Q: What does r2SCAN meta-GGA give for the (001) surface of YNiAu (space group P21/c, No. 14) (13.7 Å thick film)?
A: The computed energy band gap is 0.00 eV.

Q: What does r2SCAN meta-GGA give for the (11-20) surface of Ta2MoCrN4 (space group P-6m2) (4.2 Å film)?
A: The average DOS within approximately ±0.2 eV of the Fermi level is 0.553 states/eV per atom.

Task: estimate the PBEsol+D3(BJ) result for the (010) surface of Ga3Al2P2Sb3 (space group Cm, No. 8) (4.1 Å thick film).
Answer: E_vac − E_VBM 5.12 eV

Task: estimate the r2SCAN meta-GGA result for Br substituting for S (site 2 of 3) in V5S8 (space group C2/m) (1 in 16).
Answer: computed gap between the highest occupied and lowest unoccupied levels 0.000 eV

Task: estimate the r2SCAN meta-GGA result for the (100) surface of Ir2Pt (space group I4/mmm) (5.5 Å film).
Answer: E_vac − EF 5.20 eV

Task: estimate the HSE06 hybrid DFT result for the (11-20) surface of RhCo2Ni (space group P3m1, No. 156) (7.7 Å thick film).
Answer: E_vac − EF 4.20 eV

Task: estimate the rVV10 result for a neutral tantalum vacancy (next to 4 Se and 2 Te) in Ta2Mo2Se7Te (space group Pm, No. 6) (24-atom cell, chemical potentials of the pure elements).
Answer: formation enthalpy 3.29 eV

Task: estimate the DFT (PBEsol) result for Na2RaSnSe4 (space group I-42m, No. 121).
Answer: mass per unit volume 4.868 g cm⁻³, average nearest-neighbour interatomic distance 2.727 angstrom, unit cell dimension a 7.607 angstrom, lattice parameter c 8.331 angstrom and avg. distance from Na to its 4 NNs 2.831 angstrom

Q: What does HISS give for the (010) surface of AgTl2CrCl6 (space group C2/m, No. 12) (6.9 Å thick film)?
A: The largest local magnetic moment (spin contribution) is 2.849 μB.

Task: estimate the DFT-LDA result for beta-Nb2C.
Answer: average DOS within approximately ±0.4 eV of the Fermi level 0.506 states/eV per atom

Q: What does r2SCAN+D3(BJ)-ATM give for K3InBr4 (space group I4/mmm, No. 139)?
A: The E_f is -1.81 eV atom⁻¹.

Q: What does r2SCAN meta-GGA give for a neutral nitrogen vacancy (next to 2 Mo and 3 Ta) in Ta2MoN3 (space group Pmc21, No. 26) (24 atoms/cell)?
A: The mean outward displacement of first-shell atoms from the defect site is -0.058 angstrom and the maximum displacement of a host atom from its unrelaxed position is 0.199 angstrom.

Q: What does HSE06 hybrid DFT give for Li4BaSrO4 (space group C2/m, No. 12) (remark: doubtful: it includes the strain energy of another functional's geometry)?
A: The energy of mixing ΔE_mix (reference states: Li2SrO2 and Li2BaO2, both in space group P-3m1) is 10.65 meV atom⁻¹.

Task: estimate the HSE06 hybrid DFT result for a neutral La-on-Co antisite (6-fold site) in La3Co2In4 (space group P3) (27-atom cell).
Answer: average DOS within approximately ±0.4 eV of the Fermi level 0.501 states/eV per atom

Q: What does r2SCAN meta-GGA give for an erbium substitutional on titanium in CsCl-type TiRu (on 1 of 16 sublattice sites) (remark: doubtful: it includes the strain energy of another functional's geometry)?
A: The substitutional energy is 2.16 eV.

Task: estimate the r2SCAN+rVV10 result for MgNiIn (space group Pnma, No. 62).
Answer: average DOS within approximately ±0.4 eV of the Fermi level 0.454 states/eV per atom